Compound  Space group  Case  Method  Remark  Specific surface energy [J/m²]
CsClF(110) slab  I4/mmm, #139  9.0 Å film  HISS  doubtful: it includes the strain energy of another functional's geometry  0.10
SnGe4C  Cm  (010) surface, 3.8 Å film  HSE06  doubtful: it includes the strain energy of another functional's geometry  0.63
YbH$_2$O$_2$Cl(010) slab  P2$_1$/m, #11  3.5 Å film  HSE03  doubtful: it includes the strain energy of another functional's geometry  0.22
KSnBr3  Cmcm  (100) surface, 6.4 Å film  r2SCAN  doubtful: it includes the strain energy of another functional's geometry  0.21
CmO$_2$(110) slab  Fm$\bar{3}$m, #225  9.5 Å film  PBEsol+SOC  -  1.19
Sn$_4$Ti$_6$Hf(10$\bar{1}$1) slab  R$\bar{3}$m, #166  9.5 Å film  HISS  doubtful: it includes the strain energy of another functional's geometry  1.79
W$_5$Ta$_6$Ti(001) slab  Immm, #71  13.6 Å film  r2SCAN  -  3.02
Ta$_3$GeSi$_5$(001) slab  C2, #5  6.6 Å film  PBEsol  -  2.60